Simulation summary

| Crystal | Case | Functional | Remark | Result |
|---|---|---|---|---|
| In-Ga-O in the amorphous phase (In:Ga at. ratio 2:1) | In atom (bonded to 5 O; 3.21 Å from the defect) at an O vacancy holding two H (charge +2; as one H on metal and a hydroxyl; the missing O was bonded to 1 In and 2 Ga; nearest metals Ga at 1.8 Å, Ga at 2.0 Å, In at 2.6 Å, In at 3.3 Å and In at 3.3 Å) | r2SCAN | such values missed their lab check, which had only other elements; a learned potential made the glass; includes a lasting rearrangement of the glass | ¹¹⁵In quadrupole coupling C_Q (eQV_zz/h) 151 MHz; EFG asymmetry parameter η 0.05 |
| amorphous multicomponent oxide with In, Ga and Zn cations in a mole ratio of 3:1:1 | In atom (with a share of the trapped electrons; neighbours O at 2.11, 2.27 and 2.28 Å; nearest metal In at 2.94 Å; 2.64 Å from the defect) at an O vacancy holding one H (charge -1; as H on metal; the missing O was bonded to 2 In and 2 Zn; nearest metals Zn at 1.7 Å, In at 2.2 Å, Zn at 2.3 Å, In at 2.6 Å and Zn at 3.7 Å) | HSE06 on r2SCAN geometries | such values missed their lab check, which had only other elements; a learned potential made the glass; it may ionize in a larger cell; metals trap two of the electrons, and in HSE06 such forms are almost never as stable as charge +1; the sign means little, as η is near 1 | ¹¹⁵In quadrupole coupling C_Q (eQV_zz/h) -258 MHz; EFG asymmetry parameter η 0.99 |
| In2O3 in the amorphous phase | In atom (bonded to 6 O at 2.12 to 2.26 Å), defect-free, quenched sample 6 | r2SCAN with semicore states | such values missed their lab check, which had only other elements; a learned potential made the glass | ¹¹⁵In quadrupole coupling C_Q (eQV_zz/h) 185 MHz |
| amorphous multicomponent oxide with In, Ga and Zn cations in a mole ratio of 2:3:1 | In atom (bonded to 5 O; to 6 O without the defect; 2.86 Å from the defect) at an O vacancy with one H 2.9 Å away (charge -1; as H on metal; the missing O was bonded to 2 In and 2 Ga; the metals nearest to the vacant site are Zn at 0.9 Å, In at 2.2 Å, In at 2.4 Å, Ga at 2.6 Å and Zn at 3.4 Å) | r2SCAN | such values missed their lab check, which had only other elements; a learned potential made the glass; metals trap two of the electrons, and in HSE06 such forms are almost never as stable as charge +1 | ¹¹⁵In quadrupole coupling C_Q (eQV_zz/h) -156 MHz; EFG asymmetry parameter η 0.29 |
| In-Zn-O in the amorphous phase (In:Zn at. ratio 2:1) | In atom (bonded to 6 O; 3.68 Å from the defect) at an O vacancy (charge 0; the missing O was bonded to 3 In; nearest metals In at 1.6 Å, In at 2.0 Å, In at 2.4 Å, Zn at 3.1 Å and In at 3.5 Å) | HSE06 on r2SCAN geometries | such values missed their lab check, which had only other elements; a learned potential made the glass | ¹¹⁵In quadrupole coupling C_Q (eQV_zz/h) -98 MHz |